Simulation summary

1. MgZr3PdPt2In2(0 1 1) surface [Amm2], a half layer of In termination above Pt and, on the other side, a half layer of In termination above ZrPdIn: r²SCAN mean surface energy 1.64 J/m², mean tensile surface stress averaged over directions 1.6 N/m
2. LuAgPb [P-62m], (10-10) surface, ending in Pb over Lu and, on the other side, ending in Ag over LuAgPb: r²SCAN mean surface energy 1.05 J/m², mean tensile surface stress averaged over directions 0.9 N/m
3. Hf3ZrGa2(0 0 1) surface [Fmm2], Hf termination above 2 Ga and, on the other side, 2 Hf termination above Zr: r²SCAN mean surface energy 2.18 J/m², mean tensile surface stress averaged over directions 1.0 N/m
4. Ba4HfTi3O12(1 1 0) surface [I4mm], a half layer of O termination above Ba2Ti2O2 and, on the other side, a half layer of O termination above Ba2HfTiO2: r²SCAN mean surface energy 1.35 J/m², filled surface states above valence top 0.67 eV, mean tensile surface stress averaged over directions 0.3 N/m
5. La2NiPd3Ga2 [P3m1], (10-10) surface, ending in 2 Ga over LaNiPd and, on the other side, ending in LaPd2 over LaNiPd: r²SCAN mean surface energy 1.29 J/m², mean tensile surface stress averaged over directions 1.3 N/m
6. HfZrMnRh [P4mm], (101) surface, ending in Hf over Rh and, on the other side, ending in Mn over Zr: r²SCAN mean surface energy 2.55 J/m², mean tensile surface stress averaged over directions 1.9 N/m
7. Y2Cu3Ga4Al(0 0 1) surface [P-4m2], Cu termination above 2 Ga and, on the other side, Y termination above Ga: r²SCAN mean surface energy 1.59 J/m², mean tensile surface stress averaged over directions 0.6 N/m
8. Mg2HgCdS4 [I-42m], (001) surface, ending in half a plane of HgCd over 2 S: r²SCAN mean surface energy 0.67 J/m², filled surface states above valence top 0.36 eV, mean tensile surface stress averaged over directions 0.1 N/m
9. Ni2Ga3(10-10) surface [P-3m1], Ga termination above NiGa and, on the other side, NiGa termination above NiGa: r²SCAN mean surface energy 1.53 J/m², mean tensile surface stress averaged over directions 1.2 N/m
10. TaNbO5(2 0 -1) surface [Cc], a half layer of O termination above Nb and 2 O and, on the other side, O termination above O, O, Ta, a half layer of O and Nb: r²SCAN mean surface energy 1.03 J/m², filled surface states above valence top 1.06 eV, mean tensile surface stress averaged over directions 0.2 N/m
11. Ba6Mg7F26(0 1 1) surface [Immm], BaF2 termination above F, BaF2 and Mg and, on the other side, F termination above Mg: r²SCAN mean surface energy 0.77 J/m², filled surface states above valence top 0.57 eV, mean tensile surface stress averaged over directions -0.3 N/m
12. Sr2Ti2O5(0 1 1) surface [Imma], O termination above Sr, TiO2, O, Sr and TiO2 and, on the other side, Ti termination above O, Sr, TiO2, O, Sr and TiO2: r²SCAN mean surface energy 1.21 J/m², mean tensile surface stress averaged over directions -0.1 N/m
13. Gd4Al4O11(1 0 0) surface [Pm], 2 O termination above Gd2Al2 and, on the other side, 2 O termination above O, Gd2Al2, O, 2 O, 2 O and O: r²SCAN mean surface energy 1.61 J/m², empty surface states below conduction bottom 0.54 eV, mean tensile surface stress averaged over directions 2.5 N/m
14. Y3MgZn4 [R-3m], (0001) surface, ending in Mg over Zn and, on the other side, ending in Zn over Y: r²SCAN mean surface energy 1.23 J/m², mean tensile surface stress averaged over directions -0.2 N/m
15. La4B4Br5(2 0 -1) surface [C2/m], Br termination above Br, La and La and, on the other side, Br termination above Br, Br, La and La: r2SCAN+rVV10 mean surface energy 0.34 J/m², mean tensile surface stress averaged over directions 0.1 N/m
16. L21 Co2FeGa(1 0 0) surface, 2 Co termination above FeGa and, on the other side, FeGa termination above 2 Co: r²SCAN mean surface energy 2.48 J/m², mean tensile surface stress averaged over directions 2.9 N/m
17. Fe2AlSi [Pm-3m], (110) surface, ending in Fe2AlSi over Fe2AlSi: r²SCAN mean surface energy 1.92 J/m², mean tensile surface stress averaged over directions 0.3 N/m
18. MgZnSi2As4(1 1 0) surface [I-4], As termination above ZnSi and, on the other side, MgSiAs2 termination above As: r²SCAN mean surface energy 0.73 J/m², empty surface states below conduction bottom 0.64 eV, mean tensile surface stress averaged over directions 0.9 N/m
19. L21 Ni2HfAl(1 0 0) surface, 2 Ni termination above HfAl and, on the other side, HfAl termination above 2 Ni: r²SCAN mean surface energy 2.46 J/m², mean tensile surface stress averaged over directions 3.0 N/m
20. Li4Ce3Ge4(0 0 1) surface [Immm], a half layer of Ce termination above 2 Li and, on the other side, a half layer of Ce termination above CeGe2: r²SCAN mean surface energy 1.01 J/m², mean tensile surface stress averaged over directions 0.6 N/m
21. Y6FeSi2S14(10-10) surface [P3], a half layer of Fe termination above S, S, Y and S: r²SCAN mean surface energy 0.71 J/m², mean tensile surface stress averaged over directions 0.0 N/m
22. AlCrTaO6 [P42nm], (101) surface, ending in O over Cr and, on the other side, ending in O over Al: r²SCAN mean surface energy 1.15 J/m², mean tensile surface stress averaged over directions -1.8 N/m
23. FeNi7(1 1 0) surface [Fm-3m], FeNi3 termination above 4 Ni and, on the other side, 4 Ni termination above FeNi3: r²SCAN mean surface energy 2.54 J/m², mean tensile surface stress averaged over directions 1.6 N/m
24. MnPt5(1 1 0) surface [C2/m], Mn termination above Pt and, on the other side, Pt termination above Pt, Pt, Pt and Pt: r²SCAN mean surface energy 2.00 J/m², mean tensile surface stress averaged over directions 2.2 N/m